Compound & Case & Functional & Dipole moment at R = 2.6 Å [D] \\
\hline
isolated I⁰–Hg⁰ atom pair & lowest electronic state found, positive if the Hg end is positive & scalar-relativistic r²SCAN & 1.76 \\